Relaxed structures from a DFT study of these cases:
- Pt on Si's site with added H near the interface of SiO2 on Si0.75Ge0.25(001) strained to Si
- Pt on Si's site near the interface of SiO2 on Si0.75Ge0.25(001) strained to Si

They can include metastable forms and reference structures, such as a clean host or a free molecule. Learned potentials proposed many of the starting structures, and made any amorphous part.

A periodic cell (Ge20H7O69PtSi112, charge +1), relaxed in r2SCAN:
209
Lattice="10.8886 0 0 0 10.8886 0 0.5327 0.1803 30.2467" pbc="T T T"
O 2.832 8.186 0.146
O 8.348 2.701 0.243
Si 4.417 4.111 0.632
Si 1.671 7.093 0.579
Si 3.95 9.31 0.618
Si 1.293 1.269 0.702
Si 7.47 7.365 0.745
Si 9.155 9.092 0.733
Si 7.267 1.56 0.751
Si 9.463 3.771 0.825
Si 2.827 5.409 1.834
Si 0.112 8.193 1.95
Si 5.599 8.193 1.925
Si 2.842 0.029 1.958
Si 5.702 2.764 2.042
Si 8.342 5.514 1.953
Si 8.309 10.84 2.079
Si 0.07 2.604 2.168
Si 4.225 6.765 3.24
Si 4.237 1.392 3.306
Si 1.526 4.061 3.305
Si 1.489 9.539 3.325
Si 7.025 4.14 3.382
Si 9.725 6.791 3.359
Si 6.872 9.539 3.39
Si 9.636 1.264 3.499
Si 2.893 8.16 4.633
Si 2.902 2.748 4.691
Ge 0.166 5.395 4.744
Ge 5.557 5.435 4.72
Si 8.321 8.174 4.685
Si 8.336 2.743 4.76
Ge 0.145 10.805 4.819
Ge 5.529 10.9 4.769
Ge 1.546 1.376 6.121
Si 4.223 4.064 6.133
Ge 1.567 6.815 6.109
Ge 6.973 6.825 6.117
Si 4.175 9.487 6.117
Ge 6.955 1.398 6.153
Si 9.692 4.039 6.16
Si 9.633 9.458 6.166
Si 0.156 2.695 7.532
Si 5.575 2.742 7.531
Si 2.908 5.429 7.517
Si 8.332 5.413 7.492
Si 0.142 8.132 7.502
Si 5.574 8.185 7.493
Si 2.869 10.862 7.509
Si 8.312 10.866 7.515
Si 9.667 1.329 8.889
Si 4.21 1.366 8.853
Si 1.558 4.034 8.85
Si 6.985 4.069 8.875
Si 4.26 6.812 8.88
Si 9.673 6.777 8.851
Si 1.5 9.492 8.856
Si 6.929 9.53 8.867
Si 8.313 2.695 10.248
Ge 11.043 5.373 10.203
Si 2.928 8.219 10.217
Si 8.306 8.155 10.177
Si 2.913 2.72 10.254
Ge 5.629 5.428 10.28
Ge 11.016 10.811 10.281
Ge 5.545 10.903 10.262
Ge 1.563 1.325 11.642
Si 9.692 4.016 11.64
Ge 1.588 6.778 11.581
Si 9.579 9.438 11.636
Ge 6.913 1.405 11.705
Si 4.272 4.051 11.665
Ge 7.021 6.854 11.696
Si 4.191 9.56 11.689
Si 10.962 8.044 12.914
Si 11.05 2.645 13.006
Si 2.98 5.433 13.028
Si 8.408 5.426 13.022
Si 5.576 8.228 13.007
Si 8.231 10.803 12.993
Si 2.846 10.874 13.136
Si 5.58 2.806 13.165
Pt 10.636 5.827 13.594
Si 9.603 1.275 14.258
Si 1.591 4.018 14.317
Si 1.366 9.392 14.312
Si 4.281 6.887 14.384
Si 6.86 9.549 14.448
Si 4.178 1.44 14.547
Si 7.032 4.201 14.506
H 9.04 7.331 15.403
Si 10.87 10.737 15.609
Si 8.366 2.66 15.687
Si 2.804 8.181 15.683
Ge 0.28 5.301 15.893
Ge 5.787 5.764 15.87
Ge 5.562 10.948 15.931
Si 3.038 2.997 15.983
Si 8.13 8.334 16.007
O 1.06 0.892 16.285
Si 10.042 3.571 17.026
Si 4.209 4.65 17.12
Si 1.828 6.642 17.139
Si 3.911 9.652 17.099
Si 7.28 1.218 17.175
Si 9.387 9.833 17.193
O 2.303 2.627 17.446
Si 0.809 1.972 17.468
Ge 6.827 7.217 17.613
O 8.392 0.145 17.728
O 3.024 5.659 17.666
H 2.95 10.586 17.746
O 6.758 2.088 18.441
H 9.63 4 18.373
O 4.987 4.052 18.411
O 1.062 7.265 18.42
O 9.99 9.05 18.501
Si 5.223 8.594 18.671
O 0.344 1.165 18.784
Si 6.297 3.465 19.152
O 7.533 4.524 19.177
O 9.558 6.476 19.185
Si 10.613 7.722 19.207
Si 7.986 6.077 19.433
O 5.865 9.876 19.486
O 4.6 7.591 19.808
Si 10.942 1.228 20.381
O 5.845 3.134 20.646
O 9.351 1.174 20.727
O 11.054 8.143 20.699
O 0.688 2.617 20.873
O 7.753 6.369 21.018
Si 5.626 10.426 21.002
O 0.726 10.78 21.016
O 4.646 0.815 21.067
O 3.261 3.005 21.255
Si 4.507 7.701 21.43
Si 4.711 2.373 21.508
O 1.578 4.988 21.644
O 7.054 10.89 21.563
Si 10.952 9.444 21.665
Si 1.777 3.368 21.799
O 2.991 7.315 21.822
O 4.933 9.217 21.838
Si 8.604 0.262 21.858
O 9.372 9.726 21.904
O 5.488 6.667 22.177
Si 6.987 6.133 22.439
Si 2.299 6.077 22.602
O 6.987 4.571 22.882
O 5.204 2.556 23.038
O 0.806 9.15 23.057
O 8.726 1 23.279
O 1.501 2.827 23.291
O 3.461 5.247 23.364
O 7.635 6.998 23.641
O 1.296 6.658 23.718
Si 6.211 3.526 23.864
H 1.959 3.216 24.044
Si 0.636 8.043 24.224
O 9.973 7.759 24.462
Si 8.086 1.219 24.741
O 7.211 2.582 24.708
O 5.353 4.404 24.918
Si 3.915 5.128 24.902
Si 8.552 7.231 24.956
O 7.182 10.806 25.138
O 2.758 4.186 25.547
O 4.016 6.587 25.574
O 1.306 8.572 25.576
O 9.318 1.429 25.764
O 8.713 5.82 25.75
O 7.951 8.376 25.937
O 5.431 8.838 25.943
H 2.79 10.577 26.025
Si 6.874 9.568 26.151
O 0.753 2.688 26.39
Si 4.535 7.677 26.657
Si 2.128 9.437 26.667
Si 2.029 3.565 26.847
Si 10.151 2.24 26.879
O 9.352 3.615 27.217
Si 8.961 5.193 27.224
O 3.25 8.427 27.3
O 3.103 2.619 27.594
O 6.922 10.202 27.646
O 5.266 4.171 27.658
O 1.625 4.799 27.799
O 5.398 6.851 27.763
O 1.109 9.993 27.796
O 10.171 6.037 27.929
O 5.371 1.465 27.969
O 10.345 1.207 28.122
O 7.594 5.362 28.061
Si 4.559 2.831 28.255
Si 6.012 5.459 28.328
Si 6.154 0.251 28.714
Si 0.58 5.544 28.774
Si 11.018 10.782 28.807
O 9.914 9.745 29.402
O 1.384 6.747 29.496
O 5.107 10.21 29.533
H 7.723 7.309 29.558
O 7.227 0.946 29.695
O 4.422 3.119 29.847
O 10.936 4.464 29.845
H 2.349 2.38 29.949
O 5.763 5.378 29.938
O 0.936 0.34 30.135

A periodic cell (Ge20H7O69PtSi112, charge -1), relaxed in r2SCAN:
209
Lattice="10.8886 0 0 0 10.8886 0 0.5327 0.1803 30.2467" pbc="T T T"
O 2.825 8.193 0.139
O 8.34 2.702 0.236
Si 4.412 4.12 0.638
Si 1.666 7.1 0.591
Si 3.944 9.316 0.623
Si 1.29 1.279 0.709
Si 7.464 7.374 0.748
Si 9.151 9.101 0.738
Si 7.259 1.565 0.759
Si 9.452 3.774 0.828
Si 2.822 5.415 1.842
Si 5.592 8.199 1.93
Si 2.836 0.034 1.962
Si 5.694 2.769 2.047
Si 8.332 5.518 1.953
Si 0.106 8.201 1.957
Si 8.302 10.846 2.086
Si 0.058 2.608 2.172
Si 4.228 1.396 3.314
Si 1.515 4.067 3.312
Si 4.218 6.772 3.252
Si 1.483 9.547 3.336
Si 7.015 4.146 3.389
Si 9.715 6.794 3.36
Si 6.866 9.542 3.398
Si 9.627 1.271 3.51
Si 2.884 8.165 4.646
Si 2.889 2.751 4.699
Ge 5.548 5.44 4.735
Si 8.311 8.17 4.692
Si 8.324 2.748 4.77
Ge 0.154 5.406 4.751
Ge 0.138 10.813 4.832
Ge 5.522 10.902 4.777
Ge 1.536 1.387 6.142
Si 4.206 4.067 6.143
Ge 1.553 6.824 6.122
Ge 6.962 6.829 6.136
Si 4.171 9.491 6.132
Ge 6.947 1.396 6.165
Si 9.677 4.051 6.167
Si 9.63 9.451 6.17
Si 0.139 2.716 7.544
Si 5.561 2.743 7.536
Si 2.889 5.434 7.53
Si 8.322 5.42 7.513
Si 0.135 8.14 7.526
Si 5.559 8.18 7.519
Si 2.861 10.863 7.523
Si 8.309 10.853 7.517
Si 9.657 1.327 8.876
Si 4.201 1.369 8.866
Si 1.526 4.065 8.879
Si 6.965 4.065 8.883
Si 4.224 6.816 8.903
Si 9.67 6.779 8.878
Si 1.506 9.499 8.883
Si 6.934 9.518 8.886
Si 8.309 2.684 10.237
Si 8.319 8.157 10.221
Si 2.892 2.734 10.256
Ge 5.603 5.43 10.282
Ge 11.027 5.396 10.271
Si 2.872 8.179 10.278
Ge 11.013 10.84 10.28
Ge 5.539 10.889 10.263
Si 9.657 3.992 11.623
Si 9.643 9.448 11.648
Ge 1.558 1.351 11.662
Ge 6.902 1.394 11.696
Si 4.233 4.062 11.676
Ge 1.493 6.828 11.686
Ge 7.031 6.799 11.701
Si 4.199 9.545 11.694
Si 11.043 2.691 13.017
Si 8.426 5.347 13.044
Si 2.925 5.449 13.036
Si 5.614 8.216 13.012
Si 8.253 10.805 12.971
Si 5.526 2.759 13.148
Si 10.868 8.03 13.085
Si 2.865 10.884 13.134
Si 9.609 1.282 14.25
Si 1.54 4.079 14.349
Si 1.375 9.438 14.278
Si 6.976 4.143 14.425
Si 4.269 6.897 14.37
Si 4.172 1.417 14.534
Si 6.958 9.503 14.45
Pt 9.445 6.817 14.553
H 8.5 5.941 15.513
Si 10.884 10.751 15.609
Si 8.367 2.684 15.659
Si 2.788 8.204 15.66
Ge 11.074 5.424 15.768
Ge 5.79 5.756 15.825
Ge 5.609 10.925 15.905
Si 3.022 3.013 15.951
Si 8.361 8.292 15.995
O 1.064 0.926 16.281
Si 10.063 3.643 16.964
Si 4.189 4.678 17.082
Si 1.776 6.642 17.082
Si 3.934 9.649 17.073
Si 7.296 1.252 17.157
Si 9.392 9.895 17.219
Si 0.8 2.029 17.435
O 2.308 2.653 17.441
Ge 6.873 7.259 17.53
O 2.994 5.678 17.626
H 3.007 10.61 17.736
O 8.406 0.211 17.779
H 9.603 4.023 18.315
O 6.719 2.126 18.409
O 4.955 4.107 18.408
O 1.05 7.298 18.389
Si 5.262 8.595 18.632
O 9.994 9.123 18.555
O 0.341 1.227 18.771
Si 6.273 3.506 19.114
O 7.516 4.554 19.179
O 9.548 6.517 19.19
Si 10.611 7.755 19.179
Si 7.965 6.119 19.385
O 5.887 9.881 19.48
O 4.649 7.595 19.797
Si 10.925 1.255 20.35
O 5.826 3.164 20.619
O 9.335 1.194 20.717
O 11.071 8.146 20.691
O 0.654 2.632 20.902
O 4.643 0.829 21.047
O 7.736 6.4 20.993
Si 5.625 10.439 20.975
O 0.708 10.805 20.993
O 3.241 3.004 21.255
Si 4.524 7.719 21.404
Si 4.705 2.389 21.473
O 1.575 5.003 21.634
Si 10.944 9.459 21.624
O 7.039 10.912 21.578
Si 8.597 0.27 21.835
Si 1.762 3.382 21.793
O 3.005 7.329 21.798
O 4.926 9.239 21.828
O 9.361 9.732 21.877
O 5.488 6.699 22.203
Si 6.994 6.158 22.411
Si 2.301 6.101 22.573
O 6.988 4.595 22.871
O 5.199 2.574 23.01
O 0.788 9.187 23.035
O 8.737 0.991 23.271
O 1.494 2.868 23.301
O 3.451 5.267 23.355
O 7.661 7.008 23.624
O 1.298 6.69 23.69
Si 6.207 3.541 23.831
H 1.968 3.265 24.038
Si 0.643 8.077 24.195
O 9.989 7.786 24.484
Si 8.084 1.231 24.719
O 7.207 2.592 24.677
O 5.347 4.407 24.9
Si 3.915 5.142 24.886
Si 8.561 7.247 24.942
O 7.178 10.823 25.137
O 2.757 4.211 25.547
O 1.338 8.609 25.536
O 4.024 6.598 25.565
O 8.72 5.838 25.745
O 9.312 1.45 25.751
O 7.946 8.388 25.925
O 5.428 8.852 25.945
Si 6.873 9.582 26.146
H 2.81 10.604 26.056
O 0.753 2.702 26.385
Si 4.535 7.686 26.653
Si 2.133 9.453 26.661
Si 2.03 3.58 26.843
Si 10.149 2.252 26.869
O 9.353 3.63 27.207
Si 8.964 5.208 27.217
O 3.246 8.431 27.293
O 3.106 2.631 27.581
O 5.272 4.176 27.649
O 6.92 10.213 27.642
O 1.622 4.806 27.801
O 5.397 6.856 27.758
O 1.091 9.991 27.776
O 10.175 6.048 27.924
O 5.365 1.469 27.967
O 7.593 5.373 28.049
O 10.341 1.211 28.103
Si 4.56 2.84 28.252
Si 6.012 5.465 28.327
Si 6.149 0.255 28.718
Si 0.576 5.549 28.781
Si 11.015 10.789 28.8
O 9.911 9.759 29.401
O 1.38 6.75 29.501
O 5.1 10.21 29.525
H 7.717 7.327 29.557
O 7.221 0.953 29.694
O 4.418 3.134 29.838
O 10.919 4.462 29.834
O 5.763 5.381 29.932
H 2.349 2.4 29.963
O 0.951 0.357 30.106

A periodic cell (Ge20H7O69PtSi112, charge +1), relaxed in HSE06:
209
Lattice="10.8886 0 0 0 10.8886 0 0.5327 0.1803 30.2467" pbc="T T T"
O 2.849 8.183 0.178
O 8.353 2.71 0.283
Si 4.438 4.122 0.65
Si 1.689 7.091 0.605
Si 3.963 9.308 0.649
Si 1.308 1.26 0.719
Si 7.276 1.563 0.776
Si 7.494 7.367 0.784
Si 9.178 9.098 0.761
Si 9.472 3.774 0.86
Si 2.851 5.416 1.858
Si 5.617 8.194 1.949
Si 2.848 0.02 1.985
Si 8.357 5.518 1.992
Si 0.13 8.193 1.972
Si 5.712 2.765 2.061
Si 8.324 10.845 2.099
Si 0.087 2.599 2.183
Si 4.245 1.394 3.321
Si 1.546 4.06 3.316
Si 4.242 6.769 3.262
Si 7.035 4.139 3.403
Si 9.744 6.8 3.384
Si 1.503 9.534 3.352
Si 6.891 9.541 3.406
Si 9.65 1.269 3.517
Si 2.918 2.752 4.706
Ge 5.571 5.438 4.74
Si 2.912 8.161 4.652
Si 8.339 8.184 4.703
Si 8.352 2.747 4.774
Ge 0.188 5.397 4.755
Ge 0.157 10.808 4.837
Ge 5.545 10.904 4.779
Ge 1.561 1.381 6.135
Si 4.236 4.064 6.149
Ge 1.586 6.816 6.125
Ge 6.993 6.828 6.129
Si 4.197 9.489 6.127
Ge 6.97 1.401 6.165
Si 9.71 4.044 6.166
Si 9.645 9.471 6.189
Si 0.171 2.708 7.54
Si 5.59 2.744 7.541
Si 2.925 5.429 7.534
Si 8.351 5.414 7.498
Si 0.156 8.137 7.508
Si 5.596 8.187 7.502
Si 2.889 10.862 7.512
Si 8.33 10.886 7.542
Si 1.523 9.494 8.849
Si 4.225 1.366 8.855
Si 9.682 1.367 8.908
Si 1.567 4.042 8.866
Si 7.01 4.065 8.878
Si 4.278 6.821 8.882
Si 9.693 6.776 8.852
Si 6.95 9.531 8.876
Ge 11.057 5.386 10.223
Si 2.915 8.19 10.217
Si 8.338 8.156 10.179
Si 2.927 2.719 10.254
Si 8.342 2.741 10.293
Ge 5.643 5.416 10.268
Ge 11.039 10.83 10.255
Ge 5.559 10.9 10.263
Ge 1.566 1.337 11.638
Ge 1.599 6.769 11.59
Si 9.648 9.436 11.605
Ge 6.937 1.394 11.7
Si 4.284 4.049 11.659
Si 9.716 4.083 11.683
Ge 7.038 6.847 11.681
Si 4.187 9.549 11.657
Si 10.969 7.979 12.912
Si 11.059 2.676 12.997
Si 2.974 5.416 13.016
Si 5.56 8.201 12.971
Si 8.277 10.775 12.963
Si 5.59 2.787 13.147
Si 8.445 5.485 13.098
Si 2.85 10.854 13.109
Si 9.622 1.275 14.223
Si 1.595 4.025 14.296
Si 1.384 9.363 14.28
Si 4.277 6.869 14.366
Si 6.884 9.497 14.377
Si 4.191 1.399 14.497
Si 7.033 4.18 14.49
Pt 9.591 6.979 14.544
Si 10.868 10.71 15.552
Si 8.392 2.65 15.661
Ge 11.139 5.369 15.694
Si 2.814 8.164 15.674
Si 3.025 2.947 15.937
Ge 5.768 5.738 15.852
H 8.705 6.561 15.915
Ge 5.59 10.907 15.895
Si 8.071 8.191 15.982
O 1.005 0.834 16.328
Si 10.082 3.636 16.93
Si 7.311 1.181 17.127
Si 4.196 4.583 17.075
Si 1.815 6.586 17.087
Si 3.917 9.651 17.075
Si 9.4 9.741 17.099
Si 0.78 1.986 17.441
O 2.297 2.578 17.4
O 2.994 5.58 17.603
O 8.373 10.917 17.619
Ge 6.742 7.192 17.651
H 2.969 10.627 17.67
O 5.002 3.983 18.348
H 9.624 4.082 18.256
O 6.803 2.042 18.406
O 1.041 7.168 18.383
O 10.008 8.981 18.404
Si 5.17 8.608 18.702
O 11.163 1.263 18.786
Si 6.303 3.41 19.113
O 7.522 4.488 19.163
O 9.521 6.454 19.164
Si 10.605 7.67 19.156
Si 7.961 6.039 19.433
O 5.832 9.873 19.513
O 4.541 7.613 19.835
Si 10.906 1.256 20.383
O 5.826 3.081 20.598
O 11.043 8.14 20.631
O 9.321 1.195 20.753
O 0.666 2.614 20.926
O 7.743 6.332 21.015
Si 5.601 10.423 21.028
O 0.687 10.779 20.956
O 4.607 0.798 21.087
O 3.246 3.01 21.241
Si 4.689 2.363 21.489
Si 4.49 7.704 21.458
Si 10.924 9.436 21.598
O 7.028 10.899 21.578
O 1.565 4.978 21.695
Si 1.775 3.36 21.827
O 9.343 9.707 21.831
Si 8.585 0.247 21.858
O 2.985 7.307 21.861
O 4.92 9.215 21.871
O 5.497 6.68 22.181
Si 6.988 6.126 22.444
Si 2.285 6.077 22.64
O 6.963 4.567 22.883
O 5.189 2.56 23.011
O 0.771 9.143 22.991
O 8.736 0.925 23.303
O 1.542 2.8 23.316
O 3.448 5.255 23.4
O 7.663 6.977 23.639
O 1.275 6.679 23.736
Si 6.195 3.509 23.851
H 1.982 3.204 24.069
Si 0.626 8.083 24.2
O 9.97 7.812 24.484
Si 8.085 1.202 24.747
O 7.205 2.557 24.665
O 5.339 4.363 24.923
Si 3.917 5.114 24.929
Si 8.561 7.241 24.961
O 7.174 10.808 25.176
O 1.327 8.664 25.511
O 2.753 4.188 25.577
O 4.047 6.568 25.597
O 9.312 1.452 25.765
O 8.754 5.84 25.762
O 7.927 8.37 25.937
O 5.419 8.841 25.985
H 2.832 10.612 26.087
Si 6.864 9.567 26.18
O 0.757 2.684 26.419
Si 4.526 7.67 26.681
Si 2.131 9.46 26.663
Si 10.148 2.244 26.889
Si 2.03 3.563 26.876
O 9.359 3.626 27.225
Si 8.976 5.205 27.235
O 3.218 8.407 27.287
O 3.113 2.629 27.62
O 5.284 4.17 27.679
O 6.917 10.2 27.674
O 1.62 4.79 27.829
O 5.38 6.85 27.798
O 1.089 9.989 27.783
O 5.374 1.468 28.007
O 7.597 5.387 28.048
O 10.18 6.036 27.96
O 10.33 1.197 28.119
Si 4.569 2.839 28.279
Si 6.021 5.464 28.344
Si 6.16 0.255 28.745
Si 0.586 5.541 28.805
Si 11.021 10.784 28.808
O 9.934 9.749 29.432
O 1.402 6.734 29.53
H 7.755 7.297 29.599
O 5.12 10.218 29.572
O 7.235 0.952 29.721
O 4.428 3.141 29.866
O 10.937 4.473 29.881
H 2.402 2.379 29.997
O 5.794 5.374 29.954
O 0.96 0.359 30.113

A periodic cell (Ge20H7O69PtSi112, net moment 1 μB), relaxed in HSE06:
209
Lattice="10.8886 0 0 0 10.8886 0 0.5327 0.1803 30.2467" pbc="T T T"
O 2.822 8.193 0.174
O 8.326 2.713 0.27
Si 4.408 4.124 0.643
Si 1.665 7.098 0.608
Si 3.941 9.315 0.645
Si 1.285 1.274 0.717
Si 7.25 1.567 0.772
Si 7.463 7.38 0.779
Si 9.152 9.108 0.757
Si 9.442 3.78 0.852
Si 2.822 5.421 1.858
Si 2.823 0.032 1.979
Si 8.323 5.524 1.982
Si 0.099 8.2 1.971
Si 5.587 8.202 1.952
Si 5.68 2.77 2.055
Si 8.293 10.851 2.099
Si 0.052 2.606 2.181
Si 4.211 1.405 3.323
Si 1.506 4.071 3.317
Si 4.208 6.779 3.266
Si 1.471 9.548 3.348
Si 6.998 4.149 3.4
Si 9.701 6.809 3.379
Si 6.856 9.552 3.408
Si 9.614 1.279 3.52
Si 2.877 2.762 4.707
Ge 5.534 5.447 4.745
Si 2.872 8.173 4.655
Si 8.298 8.19 4.706
Si 8.312 2.757 4.776
Ge 0.143 5.412 4.756
Ge 0.124 10.819 4.839
Ge 5.508 10.913 4.783
Ge 1.52 1.398 6.145
Ge 1.537 6.835 6.127
Ge 6.944 6.843 6.142
Si 4.153 9.504 6.134
Ge 6.929 1.41 6.17
Si 4.188 4.079 6.154
Si 9.66 4.064 6.171
Si 9.609 9.476 6.186
Si 11.014 2.733 7.544
Si 5.544 2.757 7.541
Si 2.871 5.45 7.536
Si 8.302 5.43 7.514
Si 5.538 8.199 7.52
Si 11.001 8.152 7.524
Si 2.847 10.876 7.524
Si 8.294 10.885 7.536
Si 4.183 1.383 8.865
Si 9.632 1.382 8.894
Si 1.514 4.073 8.881
Si 6.94 4.085 8.885
Si 4.201 6.836 8.903
Si 9.648 6.791 8.871
Si 1.477 9.515 8.871
Si 6.914 9.536 8.88
Si 8.283 8.157 10.205
Si 2.881 2.748 10.259
Si 8.292 2.749 10.271
Ge 5.573 5.445 10.279
Ge 10.995 5.396 10.261
Si 2.841 8.207 10.266
Ge 5.529 10.911 10.259
Ge 11.001 10.877 10.263
Si 9.587 9.493 11.594
Ge 1.535 1.376 11.665
Ge 6.886 1.426 11.692
Si 4.211 4.078 11.682
Si 9.625 4.071 11.685
Ge 1.487 6.796 11.665
Ge 6.994 6.805 11.693
Si 4.165 9.57 11.669
Si 11.011 2.715 13.019
Si 5.551 8.216 12.972
Si 10.911 8.151 12.973
Si 8.237 10.833 12.96
Si 2.902 5.447 13.06
Si 8.426 5.497 13.132
Si 2.873 10.921 13.121
Si 5.545 2.809 13.153
Si 9.616 1.278 14.251
Si 1.425 9.45 14.27
Si 1.515 4.066 14.362
Si 4.261 6.889 14.372
Si 6.899 9.508 14.37
Si 4.186 1.442 14.525
Si 7.01 4.167 14.452
Pt 9.724 6.869 14.587
H 10.591 7.816 15.582
Si 10.903 10.73 15.58
Si 8.358 2.649 15.663
Si 2.767 8.148 15.674
Ge 5.785 5.731 15.817
Si 8.273 8.252 15.844
Ge 11.096 5.324 15.933
Ge 5.59 10.9 15.896
Si 3.01 3.003 15.962
O 1.088 0.846 16.315
Si 10.042 3.522 17.021
Si 7.304 1.182 17.142
Si 4.219 4.634 17.092
Si 3.95 9.587 17.063
Si 9.402 9.791 17.12
Si 1.824 6.569 17.155
O 2.3 2.621 17.436
Si 0.816 1.952 17.459
Ge 6.933 7.162 17.498
O 3.077 5.658 17.687
O 8.401 10.976 17.676
H 3.055 10.528 17.789
O 6.791 2.041 18.426
H 9.61 3.889 18.381
O 5.024 4 18.352
O 1.106 7.247 18.446
O 9.987 8.989 18.43
Si 5.324 8.559 18.608
O 0.37 1.176 18.801
Si 6.321 3.426 19.108
O 7.552 4.487 19.16
O 9.595 6.438 19.193
Si 10.631 7.698 19.174
Si 8.019 6.037 19.391
O 5.906 9.863 19.437
O 4.75 7.544 19.768
Si 10.946 1.241 20.38
O 5.846 3.12 20.604
O 9.355 1.189 20.73
O 11.044 8.162 20.666
O 0.68 2.623 20.901
Si 5.64 10.42 20.94
O 4.655 0.803 21.015
O 7.76 6.333 20.978
O 0.719 10.793 21.021
O 3.263 2.983 21.245
Si 4.571 7.686 21.376
Si 4.72 2.356 21.465
O 7.052 10.895 21.532
O 1.604 4.982 21.642
Si 10.938 9.451 21.633
O 3.052 7.282 21.74
Si 8.598 0.263 21.836
Si 1.791 3.364 21.799
O 4.941 9.216 21.775
O 9.359 9.727 21.875
O 5.54 6.7 22.198
Si 7.03 6.126 22.415
Si 2.339 6.089 22.563
O 6.984 4.57 22.878
O 5.218 2.54 22.994
O 0.781 9.165 23.031
O 8.714 0.972 23.273
O 1.529 2.836 23.298
O 3.48 5.267 23.36
O 7.726 6.972 23.607
O 1.343 6.701 23.668
Si 6.204 3.512 23.835
H 1.966 3.25 24.046
Si 0.668 8.064 24.201
O 10.028 7.746 24.518
Si 8.086 1.22 24.729
O 7.205 2.573 24.68
O 5.332 4.359 24.902
Si 3.92 5.128 24.895
Si 8.586 7.23 24.951
O 7.186 10.818 25.162
O 1.372 8.619 25.523
O 2.741 4.223 25.552
O 4.056 6.578 25.574
O 9.325 1.456 25.738
O 8.72 5.83 25.768
O 7.955 8.385 25.903
O 5.442 8.835 25.961
H 2.826 10.608 26.096
Si 6.881 9.571 26.16
O 0.76 2.699 26.395
Si 4.548 7.669 26.664
Si 2.147 9.443 26.673
Si 10.156 2.243 26.867
Si 2.031 3.581 26.852
O 9.36 3.618 27.216
Si 8.971 5.195 27.234
O 3.255 8.411 27.294
O 3.119 2.641 27.58
O 5.299 4.162 27.666
O 6.914 10.2 27.658
O 1.618 4.789 27.827
O 5.405 6.841 27.77
O 1.09 9.96 27.785
O 10.181 6.034 27.939
O 5.359 1.46 27.998
O 10.345 1.186 28.087
O 7.606 5.367 28.073
Si 4.565 2.839 28.264
Si 6.025 5.455 28.341
Si 6.15 0.247 28.735
Si 0.577 5.54 28.801
Si 11.02 10.776 28.799
O 9.92 9.758 29.426
O 1.386 6.735 29.524
H 7.716 7.321 29.593
O 5.11 10.208 29.559
O 7.219 0.951 29.711
O 4.404 3.148 29.845
O 10.912 4.474 29.869
O 5.766 5.378 29.945
H 2.371 2.4 29.996
O 0.959 0.364 30.096
